At the PBEsol on r2SCAN geometries level, amorphous Ir45Ta55 with one Ir atom replaced by Pt (mean over sites) (remark: not checked against measurements; a learned potential made the glass; only 2 sites gave a value; sites were chosen for an easy hop of the host's atom) shows an E_bind to an adjacent Ir vacancy (> 0 for attraction) of 0.05 eV and an E_m (hop into adjacent Ir vacancy) of 1.04 eV.